Computed values

| Formula | System | Method | Remark | Result |
|---|---|---|---|---|
| hydroxylated rutile SnO₂ (110) surface with terminal and bridging OH densities of 4.7 and 4.7 nm⁻² respectively | reaction O-H* + Sn(OtBu)4 → O-Sn(OtBu)3* + tBuOH (first ligand exchange), 1.29 nm² supercell | r2SCAN+rVV10 | this method missed its lab check on barriers; no saddle was found; sensitive to the slab's thickness; the path ends above the lowest product, and the step's own rise may be far lower | overall barrier height, largest energy difference between any state and a later, higher one, counting desorption 0.77 eV |
| inward diffusion of fluorine at the Si-terminated (101̄1) face of hexagonal MoSi₂ | F_ads → F_sub for the weakest-bound of 4 adatoms per cell (5.6 atoms nm⁻²), minimum-energy sites, subsurface site taken within the first 2.15 Å, coadsorbates staying on the surface | r2SCAN+rVV10 on rescaled rev-vdW-DF2 geometries | not checked against measurements; the saddle leads to a state with another adatom moved | energy barrier for the entire pathway, neglecting zero-point vibrational energy 5.13 eV |
| inward diffusion of O at the Ni/Si-terminated NiSi(010) surface | axes b < a < c, 1.7 O atoms/nm², from its most stable site up to 2.15 Å deep to that 2.15 to 4.3 Å deep | rev-vdW-DF2 | not checked against measurements; the saddle leads to a state with a displaced host atom | energy barrier for the entire pathway, neglecting zero-point vibrational energy 0.67 eV |
| β-ZrF4(100) | ligand transfer F* + HCOOH → HCOO* + HF, which hands HCOO to a top Zr atom (originally bonded to 6 F), 1.54 nm² cell | rev-vdW-DF2//r2SCAN+rVV10 | r2SCAN+rVV10 missed its lab check on barriers; the product has a lower form; the saddle may be that of another motion | maximum energy climb along the path through desorption, from any state to a later one 1.87 eV |
| clean p(2×2)-reconstructed Ge(100) surface with buckled dimers | etch step (*Ge)2(*GeI)GeI → the surface without it + GeI2(g) (GeI2 leaving, with its neighbour's I; once the site has reacted with 1 I2), 1.28 nm² supercell | r2SCAN+rVV10 | this method missed its lab check on barriers; for the first to leave a perfect terrace; its electronic state is in doubt; the products lie above the transition state; the saddle covers only part of the step | maximum energy climb along the path through desorption, from any state to a later one 4.22 eV |
| outward diffusion of O at the stepped Ru(10-15) surface | the most weakly bound atom of an adsorbed layer of 4.9 O atoms/nm² (5 per cell), with the others left on the surface, from its most stable site up to 2.15 Å deep to that on the surface | r2SCAN+rVV10 on rescaled rev-vdW-DF2 geometries | not checked against measurements | energy barrier for the entire pathway, neglecting zero-point vibrational energy 0.09 eV |
| F-covered monoclinic ZrO₂(1̄11), 18.0 F atoms/nm² | ligand transfer F* + HCOOH → HCOO* + HF, which hands HCOO to a top Zr atom (originally bonded to 5 F and 3 O), 1.33 nm² supercell | RPBE//r2SCAN+rVV10 | r2SCAN+rVV10 missed its lab check on barriers; the product has a lower form; the starting site has a lower form; the surface is metastable, as it has a lower form | maximum energy climb along the path through desorption, from any state to a later one 1.20 eV |
| inward diffusion of O at the Co/Si-terminated CoSi(100) surface | the most weakly bound atom of an adsorbed layer of 5.1 O atoms/nm² (4 per cell), with the others left on the surface, from its most stable site on the surface to that up to 2.15 Å deep | rev-vdW-DF2 | not checked against measurements; the saddle leads to a state with another adatom moved | energy barrier for the entire pathway, neglecting zero-point vibrational energy 1.68 eV |
| (011̄2) surface of InF₃ | ligand transfer F* + BCl3 → Cl* + BFCl2, which hands Cl to a top In atom (originally bonded to 6 F; already with 2 Cl in place of as many F), 1.17 nm² supercell | HSE06-D3(BJ)//r2SCAN+rVV10 | r2SCAN+rVV10 missed its lab check on barriers; other bonds change too; the product has a lower form; the saddle may be that of another motion | maximum energy climb along the path through desorption, from any state to a later one 1.50 eV |
| amorphous-state AlOF | ligand transfer F* + B(CH3)3 → CH3* + BF(CH3)2, which hands CH3 to a top Al atom (originally bonded to 4 F and 2 O), 1.39 nm² supercell | HSE06-D3(BJ)//r2SCAN+rVV10 | r2SCAN+rVV10 missed its lab check on barriers; includes a rearrangement after desorption; one site of one small amorphous model; the starting site has a lower form | maximum energy climb along the path through desorption, from any state to a later one 1.49 eV |
| outward migration of S at the Si-terminated (021) surface of C49-TiSi₂ | axes a < c < b, 1.2 S atoms/nm², from its most stable site 2.37 to 4.73 Å deep to that up to 2.37 Å deep | BEEF-vdW on rescaled rev-vdW-DF2 geometries | not checked against measurements; the real surface would probably be partly covered by its own adatoms; metastable, as a structure with a displaced host atom lies over 1 eV lower | energy barrier for the entire pathway, neglecting zero-point vibrational energy 0.99 eV |
| upward diffusion of subsurface sulfur at the Si/Ti-terminated (210) facet of TiSi | axes b < c < a, 1.0 S atoms/nm², from its most stable site up to 2.15 Å deep to that on the surface | r2SCAN+rVV10 on rescaled rev-vdW-DF2 geometries | not checked against measurements; metastable, as a structure with a displaced host atom lies over 1 eV lower; the saddle leads to a state with a displaced host atom | energy barrier for the entire pathway, neglecting zero-point vibrational energy 0.24 eV |
| inward diffusion of F at the Al-terminated θ-CuAl2(001) surface | 1.4 F atoms/nm², from its most stable site up to 2.15 Å deep to that 2.15 to 5 Å deep | RPBE on rescaled rev-vdW-DF2 geometries | not checked against measurements | energy barrier for the entire pathway, neglecting zero-point vibrational energy 0.46 eV |
| outward diffusion of B at the stepped Ir(211) surface | 1.4 B atoms/nm², from its most stable site 2.15 to 4.3 Å deep to that up to 2.15 Å deep | RPBE on rescaled rev-vdW-DF2 geometries | not checked against measurements | energy barrier for the entire pathway, neglecting zero-point vibrational energy 1.60 eV |
| clean GaP(110) surface | etch step (*P)2(*PH)GaBr → the surface without it + GaBr(g) (GaBr leaving; once the site has reacted with 1 HBr), 1.25 nm² supercell | RPBE//r2SCAN+rVV10 | not checked against measurements; a spin crossing wasn't calculated; it's only for a move to another site; the saddle may be that of another motion | maximum energy climb along the path through desorption, from any state to a later one 2.59 eV |
| migration of atomic sulfur out toward the stepped (211) face of rhodium | sulfur at 1.4 atoms/nm², resurfacing from the most favorable site at most 2.15 Å deep to the most favorable surface site | RPBE on rescaled rev-vdW-DF2 geometries | not checked against measurements; a host atom moved far off its site; the saddle leads to a state with a displaced host atom | energy barrier for the entire pathway, neglecting zero-point vibrational energy 0.21 eV |
| amorphous Ta₂O₅ with a surface OH density of 4.7 nm⁻² | etch step *Ta + *OH + HCl(g) + H2O(g) → *Ta-Cl + H2O(g) + H2O(g) (HCl turning OH into H2O, with H2O as the proton's relay), initial-state d(Ta–O) = 1.90, 1.90, 1.90, 2.04, 2.09, 2.10 Å, 1.27 nm² surface cell | rev-vdW-DF2//r2SCAN+rVV10 | not checked against measurements; a better way to the gas may need less; a higher saddle may lie on the way; one patch of a glass that a learned potential made; the saddle covers only a later part of the step; the surface is metastable, as it has a lower form | overall activation barrier including desorption (largest uphill energy difference from any state to a later one) 1.83 eV |
| 6-fold site of α-AlF₃(011̄2) | ligand transfer F* + BBr3 → Br* + BFBr2, which hands Br to a top Al atom (originally bonded to 6 F), 1.92 nm² supercell | ωB97M-V//r2SCAN+rVV10 | r2SCAN+rVV10 missed its lab check on barriers; a more strongly bound state lies off this path | maximum energy climb along the path through desorption, from any state to a later one 1.05 eV |
| near-surface outward diffusion of atomic C in the Sc-terminated ScSi(010) slab | axes c < a < b, 1.7 C atoms/nm², from its most stable site 2.15 to 4.3 Å deep to that up to 2.15 Å deep | r2SCAN+rVV10 on rescaled rev-vdW-DF2 geometries | not checked against measurements; run without spin, though it may be magnetic | energy barrier for the entire pathway, neglecting zero-point vibrational energy 1.63 eV |
| near-surface outward diffusion of atomic F in the Si-terminated Mo₃Si(110) slab | F adlayer at 10.3 at./nm² (7 at./cell), only the most weakly held atom starting below the surface, from its energetically preferred site within a depth of 2.15 Å to its preferred surface site | RPBE on rescaled rev-vdW-DF2 geometries | not checked against measurements; the saddle leads to a state with another adatom moved | energy barrier for the entire pathway, neglecting zero-point vibrational energy 0.23 eV |
| hydroxylated (0001) surface of α-Al₂O₃ with a bridging OH density of 15.3 nm⁻² | reaction O-H* + TiCl4 → O-TiCl3* + HCl (first ligand exchange), 1.37 nm² supercell | ωB97M-V//r2SCAN+rVV10 | r2SCAN+rVV10 missed its lab check on barriers; the path ends above the lowest product, and the step's own rise may be far lower | overall barrier height, largest energy difference between any state and a later, higher one, counting desorption 1.08 eV |
| (0001) surface of LaF₃ | ligand transfer F* + NbCl5 → Cl* + NbFCl4, which hands Cl to a top La atom (originally bonded to 9 F), 1.33 nm² supercell | HSE06-D3(BJ)//r2SCAN+rVV10 | r2SCAN+rVV10 missed its lab check on barriers; a higher saddle may lie on the way; a lower path may exist; a more strongly bound state lies off this path | maximum energy climb along the path through desorption, from any state to a later one 1.46 eV |
| upward diffusion of subsurface carbon at the Si/Ti-terminated (0001) facet of Ti₅Si₃ | 2.1 C/nm², most stable site at 2.15–4.3 Å depth → most stable site at depth ≤ 2.15 Å | BEEF-vdW on rescaled rev-vdW-DF2 geometries | not checked against measurements | energy barrier for the entire pathway, neglecting zero-point vibrational energy 3.37 eV |
| β-Si3N4(0001) with 6.0 NH2 and 6.0 NH per nm² | reaction N-SiH2(NHtBu)* + H → N-SiH2* + tBuNH2 (ligand's removal by a hydrogen atom; following N-H* + SiH2(NHtBu)2 → N-SiH2(NHtBu)* + tBuNH2; the grafted Si is bonded to one NH of the surface), 1.50 nm² cell | rev-vdW-DF2//r2SCAN+rVV10 | not checked against measurements; includes a rearrangement after desorption; the saddle covers only part of the step | largest energy rise from any state to any later state along the reaction coordinate, including product desorption 0.26 eV |
| otherwise H-covered InN(0001)-2×2 with N adatoms | reaction SiH3* + H* → SiH4(g) (recombinative desorption) at an adatom and the nearest rest atom (N-SiH3 and In-H), 1.30 nm² cell | rev-vdW-DF2//r2SCAN+rVV10 | r2SCAN+rVV10 missed its lab check on barriers; a structure isn't fully relaxed; the reference surface relaxed to a lower form | overall barrier height, largest energy difference between any state and a later, higher one, counting desorption 2.85 eV |
| inward diffusion of C at the Mo(111) surface | 1.9 C atoms/nm², from its most stable site up to 2.15 Å deep to that 2.15 to 4.3 Å deep | r2SCAN+rVV10 on rescaled rev-vdW-DF2 geometries | the same calculation in rev-vdW-DF2 missed its lab check | energy barrier for the entire pathway, neglecting zero-point vibrational energy 1.77 eV |
| (110) surface of MgF₂ | ligand transfer F* + SiHCl(CH3)2 → H* + SiFCl(CH3)2, which hands H to a top Mg atom (originally bonded to 5 F), 1.58 nm² supercell | RPBE//r2SCAN+rVV10 | r2SCAN+rVV10 missed its lab check on barriers; a lower path may exist; the barrier may be largely the molecule's release from another site; the ligand ends on another atom | maximum energy climb along the path through desorption, from any state to a later one 1.81 eV |
| α-cristobalite SiO₂(101) with 4.9 Si-CH₃ per 100 Å² | etch step (*O)3Si(CH3) + HF(g) + H2O(g) → (*O)2SiF(CH3) + *OH + H2O(g) (HF breaking the Si-O back bond, with H2O as the proton's relay), cell area 1.63 nm² | rev-vdW-DF2//r2SCAN+rVV10 | r2SCAN+rVV10 missed its lab check on barriers; a better way to the gas may need less | overall activation barrier including desorption (largest uphill energy difference from any state to a later one) 1.49 eV |
| amorphous-state HfOF₂ | ligand transfer F* + SiCl2(CH3)2 → Cl* + SiFCl(CH3)2, which hands Cl to a top Hf atom (originally bonded to 6 F), 1.39 nm² supercell | r2SCAN+rVV10 | this method missed its lab check on barriers; a more strongly bound state lies off this path; one site of one small amorphous model; the barrier may be largely the molecule's release from another site | maximum energy climb along the path through desorption, from any state to a later one 0.98 eV |